Calculations on the gas-phase formation of Sc(NH<sub>2</sub>)<sub>2</sub>Br and HBr from Sc(NH<sub>2</sub>)Br<sub>2</sub> and NH<sub>3</sub> by protonolysis with collision-limit rate theory on PW6B95-D3(BJ)//ωB97X-D3(BJ) (remark: the same calculation in ωB97M-V missed its lab check on rates; no saddle was found, and the real rate may be far lower; the pair may be trapped as a complex) yield a log10 of an upper bound on the rate constant in cm³ molecule⁻¹ s⁻¹ (100 °C, high-pressure limit) of -24.8, a log10 of an upper bound on the rate constant in cm³ molecule⁻¹ s⁻¹ (200 °C, high-pressure limit) of -21.4, a log10 of an upper bound on the rate constant in cm³ molecule⁻¹ s⁻¹ (300 °C, high-pressure limit) of -19.2 and a log10 of an upper bound on the rate constant in cm³ molecule⁻¹ s⁻¹ (400 °C, high-pressure limit) of -17.6.

With collision-limit rate theory on r2SCAN-D4//ωB97X-D3(BJ), we obtain for the gas-phase formation of TiH<sub>4</sub> and HI from TiH<sub>3</sub>I and H<sub>2</sub> by protonolysis (remark: the same calculation in ωB97M-V missed its lab check on rates; no saddle was found, and the real rate may be far lower) a log10 of an upper bound on the rate constant in cm³ molecule⁻¹ s⁻¹ (100 °C, high-pressure limit) of -36.8, a log10 of an upper bound on the rate constant in cm³ molecule⁻¹ s⁻¹ (200 °C, high-pressure limit) of -30.9, a log10 of an upper bound on the rate constant in cm³ molecule⁻¹ s⁻¹ (300 °C, high-pressure limit) of -27.1 and a log10 of an upper bound on the rate constant in cm³ molecule⁻¹ s⁻¹ (400 °C, high-pressure limit) of -24.4.

Calculations on the gas-phase formation of Sc(PH<sub>2</sub>)Br<sub>2</sub> and HBr from ScBr<sub>3</sub> and PH<sub>3</sub> by protonolysis with collision-limit rate theory on r2SCAN-D4//ωB97X-D3(BJ) (remark: the same calculation in ωB97M-V missed its lab check on rates; no saddle was found, and the real rate may be far lower) yield a log10 of an upper bound on the rate constant in cm³ molecule⁻¹ s⁻¹ (100 °C, high-pressure limit) of -30.3, a log10 of an upper bound on the rate constant in cm³ molecule⁻¹ s⁻¹ (200 °C, high-pressure limit) of -25.6, a log10 of an upper bound on the rate constant in cm³ molecule⁻¹ s⁻¹ (300 °C, high-pressure limit) of -22.5 and a log10 of an upper bound on the rate constant in cm³ molecule⁻¹ s⁻¹ (400 °C, high-pressure limit) of -20.3.

With collision theory for hard spheres 5 Å across, we obtain for the insertion channel of the gas-phase SiCl2 + RuCl4 reaction leading to Ru(SiCl3)Cl3 (remark: not checked against measurements; no saddle was found, and the real rate may be far lower; may be far slower at low pressure) a log10 of an upper bound on the rate constant in cm³ molecule⁻¹ s⁻¹ (100 °C, high-pressure limit) of -9.6, a log10 of an upper bound on the rate constant in cm³ molecule⁻¹ s⁻¹ (200 °C, high-pressure limit) of -9.5, a log10 of an upper bound on the rate constant in cm³ molecule⁻¹ s⁻¹ (300 °C, high-pressure limit) of -9.5 and a log10 of an upper bound on the rate constant in cm³ molecule⁻¹ s⁻¹ (400 °C, high-pressure limit) of -9.5.

With collision-limit rate theory on ωB97M-V//ωB97X-D3(BJ), we obtain for the gas-phase formation of Ga(OH)<sub>2</sub>F and HF from Ga(OH)F<sub>2</sub> and H<sub>2</sub>O by protonolysis (remark: this method missed its lab check on rates; no saddle was found, and the real rate may be far lower) a log10 of an upper bound on the rate constant in cm³ molecule⁻¹ s⁻¹ (100 °C, high-pressure limit) of -12.8, a log10 of an upper bound on the rate constant in cm³ molecule⁻¹ s⁻¹ (200 °C, high-pressure limit) of -12.2, a log10 of an upper bound on the rate constant in cm³ molecule⁻¹ s⁻¹ (300 °C, high-pressure limit) of -11.7 and a log10 of an upper bound on the rate constant in cm³ molecule⁻¹ s⁻¹ (400 °C, high-pressure limit) of -11.4.

With collision-limit rate theory on PW6B95-D3(BJ)//ωB97X-D3(BJ), we obtain for the gas-phase silylation YCl3 + SiHCl3 → Y(SiCl3)Cl2 + HCl (remark: not checked against measurements; no saddle was found, and the real rate may be far lower; a species has a lower isomer; an atom bridges the metal and another atom in the product) a log10 of an upper bound on the rate constant in cm³ molecule⁻¹ s⁻¹ (100 °C, high-pressure limit) of -29.6, a log10 of an upper bound on the rate constant in cm³ molecule⁻¹ s⁻¹ (200 °C, high-pressure limit) of -25.5, a log10 of an upper bound on the rate constant in cm³ molecule⁻¹ s⁻¹ (300 °C, high-pressure limit) of -22.8 and a log10 of an upper bound on the rate constant in cm³ molecule⁻¹ s⁻¹ (400 °C, high-pressure limit) of -20.8.

With collision-limit rate theory on PW6B95-D3(BJ)//ωB97X-D3(BJ), we obtain for the gas-phase protolysis Zr(NH2)F3 + NH3 → Zr(NH2)2F2 + HF (remark: the same calculation in ωB97M-V missed its lab check on rates; no saddle was found, and the real rate may be far lower) a log10 of an upper bound on the rate constant in cm³ molecule⁻¹ s⁻¹ (100 °C, high-pressure limit) of -25.4, a log10 of an upper bound on the rate constant in cm³ molecule⁻¹ s⁻¹ (200 °C, high-pressure limit) of -22.0, a log10 of an upper bound on the rate constant in cm³ molecule⁻¹ s⁻¹ (300 °C, high-pressure limit) of -19.7 and a log10 of an upper bound on the rate constant in cm³ molecule⁻¹ s⁻¹ (400 °C, high-pressure limit) of -18.0.

With collision theory for hard spheres 5 Å across, we obtain for Ru(CH<sub>2</sub>CHCHCH<sub>2</sub>)(CO)<sub>2</sub> + HBr → RuH(CH<sub>2</sub>CHCHCH<sub>2</sub>)Br(CO)<sub>2</sub> (gas phase, oxidative addition) (remark: not checked against measurements; no saddle was found, and the real rate may be far lower; may be far slower at low pressure) a log10 of an upper bound on the rate constant in cm³ molecule⁻¹ s⁻¹ (100 °C, high-pressure limit) of -9.5, a log10 of an upper bound on the rate constant in cm³ molecule⁻¹ s⁻¹ (200 °C, high-pressure limit) of -9.5, a log10 of an upper bound on the rate constant in cm³ molecule⁻¹ s⁻¹ (300 °C, high-pressure limit) of -9.4 and a log10 of an upper bound on the rate constant in cm³ molecule⁻¹ s⁻¹ (400 °C, high-pressure limit) of -9.4.

Calculations on the gas-phase protolysis RhCl(PF3)2 + CH3CH(CH3)OH → Rh(CH3CH(CH3)O)(PF3)2 + HCl with collision-limit rate theory on r2SCAN-D4//ωB97X-D3(BJ) (remark: the same calculation in ωB97M-V missed its lab check on rates; no saddle was found, and the real rate may be far lower) yield a log10 of an upper bound on the rate constant in cm³ molecule⁻¹ s⁻¹ (100 °C, high-pressure limit) of -20.8, a log10 of an upper bound on the rate constant in cm³ molecule⁻¹ s⁻¹ (200 °C, high-pressure limit) of -18.9, a log10 of an upper bound on the rate constant in cm³ molecule⁻¹ s⁻¹ (300 °C, high-pressure limit) of -17.6 and a log10 of an upper bound on the rate constant in cm³ molecule⁻¹ s⁻¹ (400 °C, high-pressure limit) of -16.7.

Calculations on the gas-phase formation of Sn(OOH)Cl and HCl from SnCl<sub>2</sub> and H<sub>2</sub>O<sub>2</sub> by protonolysis with collision-limit rate theory on ωB97M-V//ωB97X-D3(BJ) (remark: this method missed its lab check on rates; no saddle was found, and the real rate may be far lower; a second search found a slower path, over a saddle) yield a log10 of an upper bound on the rate constant in cm³ molecule⁻¹ s⁻¹ (100 °C, high-pressure limit) of -16.9, a log10 of an upper bound on the rate constant in cm³ molecule⁻¹ s⁻¹ (200 °C, high-pressure limit) of -15.5, a log10 of an upper bound on the rate constant in cm³ molecule⁻¹ s⁻¹ (300 °C, high-pressure limit) of -14.5 and a log10 of an upper bound on the rate constant in cm³ molecule⁻¹ s⁻¹ (400 °C, high-pressure limit) of -13.8.

With collision theory for hard spheres 5 Å across, we obtain for gas-phase ligand exchange between InH<sub>2</sub>F and BH<sub>3</sub> to form InH<sub>3</sub> and BH<sub>2</sub>F (remark: not checked against measurements; no saddle was found, and the real rate may be far lower) a log10 of an upper bound on the rate constant in cm³ molecule⁻¹ s⁻¹ (100 °C, high-pressure limit) of -9.2, a log10 of an upper bound on the rate constant in cm³ molecule⁻¹ s⁻¹ (200 °C, high-pressure limit) of -9.2, a log10 of an upper bound on the rate constant in cm³ molecule⁻¹ s⁻¹ (300 °C, high-pressure limit) of -9.1 and a log10 of an upper bound on the rate constant in cm³ molecule⁻¹ s⁻¹ (400 °C, high-pressure limit) of -9.1.

With collision-limit rate theory on CCSD(T)//ωB97X-D3(BJ), we obtain for the gas-phase protolysis Nb(NH2)2F3 + NH3 → Nb(NH2)3F2 + HF (remark: the same calculation in ωB97M-V missed its lab check on rates; no saddle was found, and the real rate may be far lower; a second search found a slower path, over a saddle) a log10 of an upper bound on the rate constant in cm³ molecule⁻¹ s⁻¹ (100 °C, high-pressure limit) of -21.2, a log10 of an upper bound on the rate constant in cm³ molecule⁻¹ s⁻¹ (200 °C, high-pressure limit) of -18.7, a log10 of an upper bound on the rate constant in cm³ molecule⁻¹ s⁻¹ (300 °C, high-pressure limit) of -17.0 and a log10 of an upper bound on the rate constant in cm³ molecule⁻¹ s⁻¹ (400 °C, high-pressure limit) of -15.9.

Calculations on the insertion channel of the gas-phase SiF<sub>2</sub> + IrCl(CO)<sub>3</sub> reaction leading to Ir(SiClF<sub>2</sub>)(CO)<sub>3</sub> with collision theory for hard spheres 5 Å across (remark: not checked against measurements; no saddle was found, and the real rate may be far lower; may be far slower at low pressure) yield a log10 of an upper bound on the rate constant in cm³ molecule⁻¹ s⁻¹ (100 °C, high-pressure limit) of -9.5, a log10 of an upper bound on the rate constant in cm³ molecule⁻¹ s⁻¹ (200 °C, high-pressure limit) of -9.5, a log10 of an upper bound on the rate constant in cm³ molecule⁻¹ s⁻¹ (300 °C, high-pressure limit) of -9.4 and a log10 of an upper bound on the rate constant in cm³ molecule⁻¹ s⁻¹ (400 °C, high-pressure limit) of -9.4.